G0W0@ωB97X-D3(BJ)//ωB97X-D3(BJ) predicts that gaseous Rh(MeCp)(cod) (name: (1,5-cyclooctadiene)(methylcyclopentadienyl)rhodium) (remark: not checked against measurements) has a binding energy of occupied level 1 counted down from the HOMO, degenerate levels counted once of 6.9 eV, a binding energy of occupied level 2 counted down from the HOMO, degenerate levels counted once of 8.0 eV, a binding energy of occupied level 3 counted down from the HOMO, degenerate levels counted once of 8.2 eV, a binding energy of occupied level 4 counted down from the HOMO, degenerate levels counted once of 8.6 eV, a binding energy of occupied level 5 counted down from the HOMO, degenerate levels counted once of 9.3 eV and a binding energy of occupied level 6 counted down from the HOMO, degenerate levels counted once of 9.8 eV.
HSE06 on r2SCAN geometries predicts that an In atom (bonded to 5 O; to 6 O without the defect; 2.82 Å from the defect) at interstitial H (charge -1; as H on metal; nearest metals In at 1.8 Å, In at 2.2 Å, In at 2.8 Å, Ga at 3.6 Å and In at 3.6 Å) in amorphous oxide with a metal composition of In:Ga:Zn = 3:1:1 (remark: such values missed their lab check, which had only other elements; a learned potential made the glass; the structure isn't a minimum in HSE06; usually not the lowest form at this charge; includes a lasting rearrangement of the glass) has a ¹¹⁵In C_Q of 355 MHz.
DFT (r2SCAN) gives an O atom (bonded to 2 In and 1 Ga; 2.52 Å from the defect) at interstitial H (charge -1; as a hydroxyl; nearest metals Ga at 2.3 Å, In at 2.4 Å, Ga at 2.6 Å, In at 2.6 Å and In at 3.4 Å) in amorphous In-Ga oxide (In:Ga = 3:1) (remark: not checked against measurements; a learned potential made the glass; it may ionize in a larger cell; metals trap two of the electrons, and in HSE06 such forms are almost never as stable as charge +1; without the cell's charged background, about 0.2 eV higher per unit of positive charge; with the core hole its sign may differ) an initial-state oxygen 1s core-electron binding energy minus its mean value in the film without defects of -0.17 eV and an initial-state ΔBE(O 1s) vs. the same atom without the defect of 0.26 eV.
DFT (r2SCAN) predicts that a pair made of a substitutional boron impurity at the gallium site and a substitutional lithium impurity at the gallium site in wurtzite gallium nitride (P6_3mc) (C1-symmetric defect with net charge -2) (remark: further local modes may be missing) has a shortest B–N bond length at the defect of 1.553 Å and a net spin magnetic moment of 0 μ_B.
DFT (r2SCAN) gives an extra Ni atom in amorphous La2Hf2O7 (charge 0, mean over cells) (remark: not checked against measurements; a learned potential made the glass) a diffusion barrier for 10 Å of travel starting at the global-minimum site of 1.53 eV.
transition-state theory on r2SCAN+rVV10 predicts that a single adatom of W at a step of type A (square microfacet) on Os(0001) (remark: this method missed its lab check on barriers; the prefactor is assumed, and may be tenfold off) has a per-path rate constant for interlayer exchange down the step at 25 °C of 2.5e-05 s⁻¹, a per-path rate constant for interlayer exchange down the step at 100 °C of 0.065 s⁻¹, a per-path rate constant for interlayer exchange down the step at 250 °C of 520 s⁻¹ and a per-path rate constant for interlayer exchange down the step at 400 °C of 75000 s⁻¹.
r2SCAN-D4/SMD//B3LYP-D4 gives the aqueous cleavage of the Si-O bond of Si(OH)-O at a corner of the cube Si8O12, whose other corners bear H (a cluster model of SiO2) by water (helped by H3PO4) (3 additional explicit water molecules, 1 M etchant, associative mechanism) (remark: this method missed its lab check; the change with temperature is unreliable) a decadic logarithm of the Eyring–Polanyi rate per bond in s⁻¹ at 80 °C with etchant at 1 mol dm⁻³ of -1.5 and a decadic logarithm of the Eyring–Polanyi rate per bond in s⁻¹ at 160 °C with etchant at 1 mol dm⁻³ of -0.9.
r2SCAN+rVV10 predicts that an isolated Pd atom on a single MoTe2 layer (remark: this method missed its lab check on metal adatoms) has an adsorption energy referenced to the isolated gas-phase atom (negative if bound) of -2.867 eV.
PW6B95-D3(BJ)//ωB97X-D3(BJ) predicts that the gas-phase abstraction MoCp2Cl2 + CH3 → MoCp2Cl + CH3Cl (remark: the same calculation in ωB97M-V missed its lab check on transition metals' reaction enthalpies) has a ΔHr(T = 298 K) of -66.6 kJ/mol.
hybrid DFT (HSE06) predicts that an added Br atom (bonded to 1 Si at 2.19 Å; 1.0 Å into the amorphous SiO2 from the interface) at a Si dangling bond (backed by two N and one O) with added Br (charge 0; 0.2 Å into the amorphous SiO2 from the interface) in a stack of Si3N4 with an overlayer of SiO2 (remark: one small model of the interface) has a ground-state intrinsic atomic orbital charge q_IAO of Br of -0.18 e.
ωB97X-D3(BJ) predicts that gaseous IrCp(CO)(thf)⁺ (doublet, cation of: carbonyl(cyclopentadienyl)(tetrahydrofuran)iridium) has a carbonyl ligand Hirshfeld spin population of 0.10 and a Hirshfeld spin population on the tetrahydrofuran ligand of 0.06.
RPBE on rescaled r2SCAN geometries predicts that a substrate-free layer, 0.9 nm thick, parallel to the (0001) plane of palladium silicide (Pd2Si) (P-62m) (5 atomic layers thick, each surface Pd/Si-terminated and cut 1.75 Å above the underlying Pd/Si layer, T = 300 K, current in the [1-100] direction) (remark: not checked against measurements) has a width-normalised ballistic conductance for a chemical potential shift of -0.2 eV of 4.18 G₀/nm.
HSE06 on r2SCAN geometries gives an O atom (bonded to 3 Ga; 2.96 Å from the defect) at an O vacancy holding two H (charge +2; as one H on metal and a hydroxyl; the missing O was bonded to 3 Ga; nearest metals Ga at 1.8 Å, Ga at 2.3 Å, Ga at 2.7 Å, Ga at 3.0 Å and Ga at 3.0 Å) in amorphous In-Ga mixed oxide with a molar In-to-Ga ratio of 1:2 (remark: such values missed their lab check; a learned potential made the glass) a ¹⁷O C_Q of 6.67 MHz.
DFT (r2SCAN) predicts that an As vacancy with added H near the Al2O3/Ga-terminated GaAs(001) interface (1.7 Å below interface 1 on the GaAs side, top Al2O3/cation-terminated GaAs(001) interface) (remark: one site in one model; includes a wider rearrangement of the stack; the passivant doesn't stay bonded at the defect; its depth differs with its charge; not checked against measurements) has a hydrogen binding energy referenced to the isolated atom in the n-type limit (Fermi energy at the CBM of GaAs, positive if favorable) of 2.95 eV.
ωB97M-V/SMD//B3LYP-D4 gives the aqueous cleavage of the Si-C bond of SiF3-CH2CH2SiH3 (a cluster model of SiC or SiCO) by HF2⁻ (3 further explicit waters, etchant at 1 mol/L, associative path) (remark: this method missed its lab check; the change with temperature is unreliable; B3LYP-D4 and ωB97M-V disagree, so the saddle may be misplaced) a Δ‡G at 80 °C (greatest increase from the reactants or any preceding local minimum) of 116.4 kJ/mol and a decadic logarithm of the Eyring–Polanyi rate per bond in s⁻¹ at 80 °C with etchant at 1 mol dm⁻³ of -4.4.
PW6B95-D3(BJ)//ωB97X-D3(BJ) gives the gas-phase metathesis (C5H5)Ru(CO)₂(C₂H₅) + TiCl4 → (C5H5)Ru(CO)₂Cl + Ti(C2H5)Cl3 (remark: not checked against measurements) a ΔHr(T = 298 K) of 54.3 kJ/mol.
PBEsol on HSE06 geometries gives a substitutional technetium impurity at the aluminum site in alpha-alumina (charge +1, spin 3/2, about C3 symmetry, nucleus: Tc with 6 O at 1.96 to 2.00 Å, part of the defect and with the most spin) a Voronoi spin population of the atom of 2.222 electrons.
r2SCAN ΔSCF on HSE06 geometries predicts that a Ga atom (bonded to 5 O at 1.90 to 2.04 Å; 2.2 Å from the defect's centre; 2.3 Å into the β-Ga2O3 from the interface) at an O vacancy (charge +2; 0.8 Å into the β-Ga2O3 from the interface) in a stack of β-Ga2O3(-201) capped with amorphous Al2O3 (remark: atoms' shifts narrowly missed their lab check; one small model of the interface; the glass has partly ordered; includes a wider rearrangement of the stack) has an EB shift of Ga 2p referenced to the mean line in β-Ga2O3 without the defect of 0.85 eV.
DFT (r2SCAN) gives an H interstitial near where Al2SiO5 meets the (0001) face of GaN (3.9 Å into GaN, measured from its Ga-face (0001) junction with Al2SiO5 (interface 1), N coordination 1 at defect charge +1, Ga coordination 3 at defect charge -1) (remark: one site in one model; its depth differs with its charge; the same calculation in HSE06 missed its lab check) a +1/-1 trap level above the GaN valence band edge of 2.23 eV.
DFT (PBEsol) predicts that magnesium on Si sites in the tetragonal WSi2(110) / Ti-terminated TiN(111) coincidence interface (area per solute 0.71 nm², supercell with 4:9 surface cells, rotation angle 0.2°, in-plane strains in TiN of 1.2% and 0.4%) (remark: the same calculation in r2SCAN missed its lab check; an idealized interface, with no sites tried inside the TiN; the conductor would break within itself first) has a Rice-Wang change in work of separation per solute atom, solute on the TiN fracture surface (negative if embrittling) of -0.13 eV.
ωB97M-V//ωB97X-D3(BJ) gives the gas-phase dissociation Hf(NiPr2)(OMe)3⁺ → Hf(NiPr2)(OMe)2 + OCH3⁺ (rearranged) (remark: not checked against measurements) a dissociation energy at 0 K of 5.44 eV.
DFT (r2SCAN) gives an In atom (bonded to 5 O; 3.65 Å from the defect) at an O vacancy holding one H (charge -1; as H on metal; the missing O was bonded to 3 In; nearest metals In at 1.8 Å, In at 2.2 Å, In at 2.2 Å, In at 2.9 Å and In at 3.6 Å) in amorphous In-Ga-Zn oxide (In:Ga:Zn = 10:1:1) (remark: such values missed their lab check, which had only other elements; a learned potential made the glass; it may ionize in a larger cell; metals trap two of the electrons, and in HSE06 such forms are almost never as stable as charge +1) a ¹¹⁵In C_Q of -223 MHz and an asymmetry parameter η of the electric field gradient tensor of 0.11.
harmonic transition-state theory on optB88-vdW//rev-vdW-DF2 gives the loss of one H atom from adsorbed NH3 to the Ir(111) surface, leaving NH2* and H*, at a PF3 precoverage of 2.9 per nm² (in-plane cell area 1.03 nm²) (remark: the same calculation in rev-vdW-DF2 missed its lab check on clean surfaces' barriers) a lg(k_fwd/s⁻¹) at 200 °C of 0.1, a lg(k_fwd/s⁻¹) at 300 °C of 2.3, a lg(k_fwd/s⁻¹) at 400 °C of 3.8 and a common logarithm of the rate constant of the back reaction in s⁻¹ per site, at 300 °C and unit coverages of 5.9.
LAK on r2SCAN geometries gives an O atom (bonded to 3 Ga; 3.62 Å from the defect) at an O vacancy holding one H (charge +1; as H on metal; the missing O was bonded to 1 In and 2 Ga; nearest metals Ga at 1.6 Å, Ga at 2.0 Å, In at 2.5 Å, Ga at 3.3 Å and Ga at 3.6 Å) in amorphous In-Ga oxide (In:Ga = 1:5) (remark: such values missed their lab check; a learned potential made the glass) a ¹⁷O C_Q of 5.22 MHz.